## CaNiSi₂ (R-3m)
HISS results
calculated band-gap energy: 0.0 eV

## CoTa (Pm-3m), -3% isotropic strain within the (001) plane
PET-OMat-S (machine-learned potential) results
remark: not the ground state
volume: 14 Å^3/atom

## ZnSnS3 (R-3)
MACE-MPA-0 (machine-learned potential) results
formation energy: -0.5 eV per atom

## BaCu₂S₄Ti (I222), pressurized to 3 GPa
DFT (r2SCAN) results
electron effective mass: 0.75 m_e

## Ir₃Nb₂Zn (P4/mmm)
PBEsol+DMFT results
max. long-lived d moment (PM state): 0.120 Bohr magnetons
largest equal-time local magnetic moment of any d shell: 1.708 Bohr magnetons
quasi-particle mass in units of the bare band mass: 1.066

## AlCs₂FH₄ (P4/mmm)
SevenNet-0 (machine-learned potential) results
volume: 21 Å^3/atom

## m-HfO₂, +4.5% [010]/[001] shear strain
hybrid DFT (HSE06) results
calculated band-gap energy: 5.7 eV
experiment: unstrained HfO2 (monoclinic, P21/c): band gap 5.7 eV

## ordered PbSn₂Mg₀.₅Cd₀.₅Te₄ (Fmmm)
DFT-PBEsol results
formation energy: -0.4 eV per atom

## FeRh4Si2 (R-3m)
BLYP results
net magnetization: 0.6 μB per atom

## Co₃Ga₆Ni₂Rh (I4/mmm), +3% isotropic strain within the (110) plane
hybrid DFT (HSE06) results
electronic density of states near the Fermi level (within about 0.4 eV): 0.233 states/eV per atom
spin polarisation of the electronic states near the Fermi level: 4.91 %
highest spin magnetic moment among all atomic sites: 1.595 Bohr magnetons

## Rb2UF6 (P-62m)
DFT (r2SCAN) results
remark: doubtful
lowest zone-center optical phonon frequency (negative if imaginary): 55.83 cm⁻¹

## BiBr₆InRb₂ (R3)
PET-OMat-S (machine-learned potential) results
formation energy: -1.3 eV per atom

## GeIn₂S₄ (I-4m2), pressurized to 2 GPa
DFT (r2SCAN) results
volume: 21 Å^3/atom

## ReS₄Sn (C2/m)
r2SCAN+rVV10 results
electronic density of states near the Fermi level (within about 0.2 eV): 0.328 states/eV per atom
spin polarisation of the electronic states near the Fermi level: 50.52 %
highest spin magnetic moment among all atomic sites: 1.800 Bohr magnetons

## Cd₄Cr₂Rh₃Ru₃ (Pmmm)
DFT (r2SCAN) results
remark: doubtful
electronic density of states near the Fermi level (within about 0.4 eV): 0.852 states/eV per atom
spin polarisation of the electronic states near the Fermi level: 10.84 %
highest spin magnetic moment among all atomic sites: 1.942 Bohr magnetons

## Cd₄MnRh₂ (P4/mmm)
r2SCAN+SOC results
net magnetization: 0.0 μB per atom

## ordered FeGe₂Se₀.₅Te₂.₅ (C2/m)
PBEsol+DMFT results
max. long-lived d moment (PM state): 2.750 Bohr magnetons
largest equal-time local magnetic moment of any d shell: 2.880 Bohr magnetons

## GdOH (R-3m)
DFT-PBEsol results
compression modulus: 111 GPa

## fluorite-type O₂Pb, pressurized to 4.5 GPa
hybrid DFT (HSE06) results
calculated band-gap energy: 0.0 eV
experiment: O2Pb (β, P42/mnm) at ambient pressure: optical gap 1.7 eV

## ordered VSe₁.₅Te₀.₅ (P-6m2)
r2SCAN+rVV10 results
mass density: 5.870 g/cm^3
average distance from each atom to its closest neighbor: 2.552 Å
a: 3.403 Å
lattice constant c: 26.31 Å
mean bond length between the V site and its 6 nearest neighbours: 2.552 Å

## Al₅Co₄Ta (P4/mmm)
DFT-PBEsol results
compression modulus: 186 GPa

## CuHfRu₂ (P4/mmm), pressurized to 8 GPa
hybrid DFT (HSE06) results
calculated band-gap energy: 0.0 eV

## α′-Ag₃In, +2.4% uniaxial strain parallel to [111]
hybrid DFT (HSE06) results
calculated band-gap energy: 0.0 eV

## ZnWO4 (P2/c)
DFT (LDA) results
remark: doubtful: it includes the strain energy of another functional's geometry
formation energy: -2.3 eV per atom
experiment: formation enthalpy -1273.8 kJ/mol (monoclinic, 298 K)